Simulation summary

According to DFT (r2SCAN), intermetallic Hf<sub>2</sub>TiAu in P4/mmm has an interband ε2 (0.5 eV) of 61, an interband ε2 (0.75 eV) of 42, an interband ε2 (1 eV) of 32, an interband ε2 (1.25 eV) of 33, an interband ε2 (1.5 eV) of 42 and an interband ε2 (2 eV) of 29.
At the DFT (r2SCAN) level, cobalt indium germanide (Co<sub>3</sub>InGe<sub>2</sub>) in P6/mmm shows a quadrupole coupling size (In) of 751 MHz, a highest NQR line (In) of 125 MHz, a field gradient Vzz (Ge) of -14.6 ×10²¹ V/m², a field gradient's asymmetry (Ge) of 0.05, a quadrupole coupling size (Ge) of 69.3 MHz and a highest NQR line (Ge) of 11.5 MHz.
According to DFT (r2SCAN), γ-TiH in P42/mmc (remark: metallic, and in good metals electrons carry most of the heat) has a bulk over shear modulus of 3.11, a longitudinal sound speed of 6.91 km/s, a transverse sound speed of 3.28 km/s, a mean sound speed of 3.69 km/s, a Debye temperature of 511 K and a minimum lattice thermal conductivity of 1.6 W/(m K).
According to DFT (r2SCAN), Dy<sub>2</sub>(CO<sub>3</sub>)<sub>3</sub> in I2<sub>1</sub>3 has an electron effective mass of 5.20 m_e.
According to hybrid DFT (HSE06), rubidium cerium yttrium sulfide (Rb<sub>2</sub>CeYS<sub>4</sub>) in P2/m has a calculated least direct gap of 2.87 eV.
At the DFT (r2SCAN) level, intermetallic LaPd<sub>2</sub>Au<sub>2</sub>Zn in Cmmm shows a calculated band gap of 0.00 eV.
At the r2SCAN+rVV10 level, yttrium rhodium telluride (Y<sub>6</sub>RhTe<sub>2</sub>) in P-62m shows an electrons per atom (filled shells, Te 5p) of 4.4 and a band centre from the Fermi level (filled shells, Te 5p) of -4.37 eV.
At the r2SCAN+rVV10 level, KCrP<sub>2</sub>Se<sub>2</sub>S<sub>5</sub> in C2 shows an electron effective mass of 3.30 m_e.
According to DFT (r2SCAN), EuMg(CO<sub>3</sub>)<sub>2</sub> in R-3 has a quadrupole coupling size (Mg) of 0.128 MHz, a highest NQR line (Mg) of 0.038 MHz, a field gradient Vzz (C) of 3.02 ×10²¹ V/m², a field gradient's asymmetry (C) of 0.00, a field gradient Vzz (O) of 12.3 ×10²¹ V/m² and a field gradient's asymmetry (O) of 0.95.
At the DFT (r2SCAN) level, V8Ga3 in C2/m (remark: metallic, and in good metals electrons carry most of the heat) shows a bulk over shear modulus of 1.77, a longitudinal sound speed of 6.07 km/s, a transverse sound speed of 3.45 km/s, a mean sound speed of 3.83 km/s, a Debye temperature of 477 K and a minimum lattice thermal conductivity of 1.3 W/(m K).
At the r2SCAN+rVV10 shifted to the HSE06 gap level, C<sub>14</sub>H<sub>10</sub>CuO<sub>4</sub> in P2<sub>1</sub>/c shows a refractive index at 589 nm (at 24° from a) of 1.60, a refractive index at 589 nm (along b) of 2.09 and a refractive index at 589 nm (at 25° from c) of 2.33.
According to DFT (r2SCAN), intermetallic YCu<sub>12</sub> in I4/mmm has a unscreened plasma energy of free electrons of 5.17 eV, a least unscreened plasma energy over polarisations of 4.16 eV, a lowest plasmon of 11.29 eV, a plasmonic quality −ε1/ε2 at 633 nm of 0.90, a sunlight absorbed by an opaque piece of 26 % and a daylight through a 10 nm film of 31 %.
According to r2SCAN+rVV10, C<sub>16</sub>H<sub>6</sub>S<sub>6</sub> in P2<sub>1</sub>/c has a formation energy of 0.17 eV/atom.
At the r2SCAN shifted to the HSE06 gap with spin–orbit coupling level, lead zirconium fluoride (Pb<sub>2</sub>ZrF<sub>8</sub>) in Pnma shows an onset of direct absorption at 1 per μm of 6.34 eV, a calculated onset above band gap of 0.00 eV, an onset of direct absorption at 10 per μm of 6.34 eV, a direct absorption at 589 nm of 0.00 per μm and an efficiency of an ideal solar cell 0.5 μm thick by direct absorption of 0.0 %.
According to r2SCAN+rVV10 shifted to the HSE06 gap, C<sub>6</sub>H<sub>4</sub>BrHgNO<sub>2</sub> in C2/c has an onset of direct absorption at 1 per μm of 4.29 eV, a calculated onset above band gap of 0.23 eV, an onset of direct absorption at 10 per μm of 4.77 eV, a direct absorption at 589 nm of 0.00 per μm and an efficiency of an ideal solar cell 0.5 μm thick by direct absorption of 0.0 %.
According to DFT (r2SCAN), the Mössbauer signal from 193Ir nuclei in lithium tantalum iridium antimonide (LiTa<sub>3</sub>Ir<sub>4</sub>Sb<sub>4</sub>) in I-42m has an isomer shift against Ir metal (Ir) of 0.56 mm/s.
At the DFT (r2SCAN) level, copper zinc silicide (Cu<sub>15</sub>Zn<sub>4</sub>Si) in P4/mmm shows a formation energy of -0.07 eV/atom.
At the DFT (r2SCAN) level, Yb(CO<sub>3</sub>)(OH) in P2<sub>1</sub>2<sub>1</sub>2<sub>1</sub> shows a volume of 10.0 Å³/atom.
At the DFT (r2SCAN) level, americium phosphide (AmP<sub>7</sub>) in P2<sub>1</sub>/c shows a sizes of spin moments (with spin-orbit coupling, Am) of 6.16 μB.
According to r2SCAN+U, Ba2LuUO6 in I4/m has a formation energy of -3.61 eV/atom.
According to r2SCAN+U, rubidium radium uranium oxide (Rb<sub>2</sub>RaU<sub>2</sub>O<sub>7</sub>) in I4/mmm has a mean Bader basin volume (Rb) of 26.8 Å³, a mean Bader basin volume (Ra) of 25.8 Å³, a mean Bader basin volume (U) of 15.4 Å³ and a mean Bader basin volume (O) of 15.9 Å³.
According to DFT (r2SCAN), chalcopyrite ZnSiP2 in I-42d has an electron mass (in the ab plane) of 0.29 m_e and an electron mass (along c) of 0.76 m_e. When it is measured, the electron mass is 0.11 m_e (300 K, Hall effect).
According to DFT (r2SCAN), TaMo3Ga2C2 in P3m1 has a field gradient Vzz (Ta) of 10.6 ×10²¹ V/m², a field gradient's asymmetry (Ta) of 0.00, a quadrupole coupling size (Ta) of 813 MHz and a highest NQR line (Ta) of 174 MHz.
At the r2SCAN+rVV10 level, C12H12HgN6O8 in P-1 shows a nearest neighbours (N–H) of 1.02 Å, a nearest neighbours (C–H) of 1.08 Å, a nearest neighbours (C–O) of 1.24 Å, a nearest neighbours (O–N) of 1.25 Å, a nearest neighbours (C–N) of 1.32 Å and a nearest neighbours (Hg–N) of 2.22 Å.